With r2SCAN+rVV10, we obtain for triclinic Cr5O24P6Zn2 in P-1, triclinic a formation energy per atom of -2.38 eV/atom. Calculations on tetragonal Pt2Rh5 in I4/mmm, tetragonal with Ziman's formula (on r2SCAN's electron-phonon coupling, with PBEsol's spin-orbit correction) yield a temperature coefficient of the phonon-limited resistivity at 300 K (r2SCAN, with any spin-orbit correction) of 0.365 % per K. Measurements on Cu3SbSe4 (I-42m) find a density of 6 g/cm³ (298 K, pycnometric). Calculations on famatinite-type Cu3SbSe4 with r2SCAN meta-GGA yield a density of 5.77 g/cm³, an energy relative to the most stable decomposition products of -6 meV atom⁻¹, an atomization energy per atom of 3.28 eV/atom and a total DOS at the Fermi energy of 0.25 per eV per atom. Calculations on chalcopyrite As2SnZn with G0W0 from HSE06 with spin-orbit coupling yield an E_inv (G0W0, negative for inverted bands) of 0.78 eV and an energy margin of the class assignment at the G0W0 level of 0.78 eV. With r2SCAN+rVV10, we obtain for cubic Bi4GaIn3 in P-43m, cubic an incompressibility of 23 GPa. With linear response in r2SCAN, we obtain for cubic Ir4PrSr in F-43m, cubic a total EPC strength of 2.13. With AMSET without the carriers' screening of phonons (r2SCAN's bands fitted to HSE06's, with spin-orbit coupling), we obtain for tetragonal Ge2O6Sn in P4_2/mnm, tetragonal (temperature: 900, bands: hse06, carriers: holes, doping: 19) a hole mobility at 900 K (AMSET) of 1 cm2/V·s, an AMSET hole mobility along the second-best axis at 900 K of 2 cm2/V·s, a POP share of the total hole scattering rate at 900 K (pure crystal) of 100 %, a hole POP scattering rate at 900 K (undoped crystal) of 696.1 per ps, an AMSET-calculated mobility at 900 K for a hole concentration of 10¹⁹ cm⁻³ of 1 cm2/V·s and a hole conductivity σp from AMSET (10¹⁹ holes/cm³, 900 K) of 2 S/cm. Calculations on monoclinic AgCd2GaTe4 in Cm, monoclinic with Boltzmann equation in r2SCAN+rVV10 yield a proportion of κL due to wave-like phonon tunnelling at 300 K (Boltzmann equation, r2SCAN) of 6.00 % and a mean relative spectral width of the phonon modes at 300 K from Boltzmann transport theory at the r²SCAN level of 4.10 %. Calculations on orthorhombic SiTaTi in Fddd, orthorhombic with r2SCAN meta-GGA yield an intrinsic resistivity at 300 K of 41.2 uOhm cm. With anisotropic Eliashberg theory in r2SCAN, we obtain for rhombohedral CN3Zr4 in R-3m, rhombohedral an anisotropic Eliashberg Tc with the r2SCAN functional (incl. SOC correction, if any) of 8.4 K. Calculations on trigonal F6HgMg2 in P-31m, trigonal with Boltzmann equation in r2SCAN yield a proportion of κL due to wave-like phonon tunnelling at 300 K (Boltzmann equation, r2SCAN) of 8.00 %, a max/min LTC anisotropy at 300 K (DFT-r2SCAN + BTE) of 1.28, a κ_lat along the lowest-conductivity axis (T = 300 K, BTE, r²SCAN) of 3.80 W/m·K, a mean relative spectral width of the phonon modes at 300 K from Boltzmann transport theory at the r²SCAN level of 2.70 % and a lattice thermal conductivity (κxx + κyy + κzz)/3 at 300 K in r2SCAN of 4.51 W/m·K. Calculations on monoclinic As2MnS4 in C2/m, monoclinic with r2SCAN+rVV10 yield a density of 3.72 g/cm³, an energy relative to the most stable decomposition products of 30 meV atom⁻¹ and an atomization energy per atom of 3.54 eV/atom.